Simulation summary

amorphous InGaZnO4 (cooled at 3 K/ps), O atom (bonded to 1 In and 2 Ga; 2.58 Å from the defect) at an O vacancy holding two H (charge +2; as one H on metal and a hydroxyl; the missing O was bonded to 3 In and 1 Zn; nearest metals In at 2.1 Å, In at 2.1 Å, In at 2.6 Å, Zn at 2.7 Å and Ga at 3.2 Å) by HSE06 on r²SCAN geometries (remark: such values missed their lab check; a learned potential made the glass) -> ¹⁷O NMR quadrupolar coupling parameter C_Q 5.80 MHz